crystal & symmetry & theory & result \\
\hline
ScMgRh₄Ga₂ & P4/mmm & r2SCAN & closest Mg–Rh contact distance 2.64 angstrom; closest Rh–Ga contact distance 2.64 angstrom; closest Sc–Rh contact distance 2.67 angstrom \\
La₄NiCu₃ & Pmm2 & r2SCAN & closest Ni–Cu contact distance 2.63 angstrom; smallest copper–copper separation d_min 2.64 angstrom; closest La–Ni contact distance 2.87 angstrom; closest La–Cu contact distance 2.94 angstrom \\
Sc3Zr2Cu3 & Immm & r2SCAN & closest Sc–Cu contact distance 2.72 angstrom; closest Zr–Cu contact distance 2.80 angstrom \\
MgAg₅Au₆ & Cmmm & r2SCAN & closest Mg–Au contact distance 2.86 angstrom; closest Ag–Au contact distance 2.88 angstrom; smallest silver–silver separation d_min 2.89 angstrom \\
Au3Sb2F18 & P21/c & r2SCAN+rVV10 & closest Sb–F contact distance 1.87 angstrom; closest Au–F contact distance 1.89 angstrom \\
C14 LuMg₂ & - & r2SCAN & smallest magnesium–magnesium separation d_min 2.90 angstrom; closest Lu–Mg contact distance 3.46 angstrom \\
ThCoBN & P4/nmm & r2SCAN & closest B–N contact distance 1.54 angstrom; closest Co–B contact distance 2.10 angstrom; closest Th–N contact distance 2.50 angstrom \\
Mg₆ZnFeO₈ & P4/mmm & r2SCAN+U & closest Mg–O contact distance 2.07 angstrom; closest Fe–O contact distance 2.11 angstrom; closest Zn–O contact distance 2.11 angstrom \\
Ta₂Pd₈Ga & Immm & r2SCAN & closest Pd–Ga contact distance 2.38 angstrom; smallest palladium–palladium separation d_min 2.68 angstrom; closest Ta–Pd contact distance 2.71 angstrom \\
V₃Ni₂Pd₂As₄ & Pm & r2SCAN & closest Ni–As contact distance 2.29 angstrom; closest Pd–As contact distance 2.41 angstrom; closest V–As contact distance 2.43 angstrom \\
FrGaSeS & P-1 & r2SCAN+rVV10 & closest Ga–S contact distance 2.29 angstrom; closest Ga–Se contact distance 2.41 angstrom; closest Fr–S contact distance 3.66 angstrom \\
Cs₂SnBr₅Cl & I4mm & r2SCAN+rVV10 & closest Sn–Cl contact distance 2.47 angstrom; closest Sn–Br contact distance 2.62 angstrom; closest Cs–Br contact distance 3.78 angstrom \\
IrPdAl₂ & P4/mmm & r2SCAN & closest Ir–Al contact distance 2.60 angstrom; closest Pd–Al contact distance 2.66 angstrom \\
MgP4O11 & P21/c & r2SCAN & closest P–O contact distance 1.46 angstrom; closest Mg–O contact distance 2.04 angstrom \\
K₄MgH₆ & P4/mnc & r2SCAN & closest Mg–H contact distance 1.94 angstrom; closest K–H contact distance 2.74 angstrom \\
CaPd3Rh4O12 & Im-3 & r2SCAN & closest Pd–O contact distance 1.99 angstrom; closest Rh–O contact distance 2.00 angstrom; closest Ca–O contact distance 2.62 angstrom \\